crystal  symmetry  system  functional  result
trigonal AgInS2  P3m1  element: Ag  r²SCAN+rVV10, harmonic  r2SCAN rms vibrational amplitude of Ag per Cartesian direction at 298 K 0.209 Å
rhombohedral Ba3La2Ge2Se4  R-3m  -  r²SCAN+rVV10  modulus of rigidity (G) 25 GPa; Young's modulus E 64 GPa
tetragonal Cu2ZnO4  I4_1/amd  temperature: 300  Boltzmann equation in r²SCAN+U  average lattice thermal conductivity at 300 K (r2SCAN+U) 24.2 W/m-K; smallest principal value of the lattice thermal conductivity tensor at 300 K from the Boltzmann transport equation with r²SCAN+U 7.14 W/m-K; κ_lat anisotropy ratio (max/min) at 300 K from BTE calculations using r2SCAN with a Hubbard U correction 4.59; r2SCAN+U BTE mode-averaged phonon linewidth normalized by frequency at 300 K 1.19 %; wave-like tunneling fraction of the lattice thermal conductivity at 300 K from the Boltzmann transport equation with r2SCAN+U 2.12 %
tetragonal Hf2Zr2CuHg(001) surface  P4/mmm  -  r²SCAN  work function Φ 3.66 eV
tetragonal Au4Be3  I4/mmm  -  r²SCAN  density 14.35 g cm⁻³; decomposition energy ΔEd (compound minus competing phases) 16 meV per atom; cohesive energy (E_coh) 3.69 eV atom⁻¹; DOS at EF 0.23 per eV per atom
TlMoO4  P-3  -  r²SCAN  average volume per atom 18.5 Å^3/atom
monoclinic Cu9Sc5Se12  Cm  temperature: 300  r²SCAN+rVV10  κL along c at 300 K (r2SCAN-BTE) 0.89 W/m-K
monoclinic La2Lu(BO3)3(011) surface  P2_1/c  -  r²SCAN  IP 5.77 eV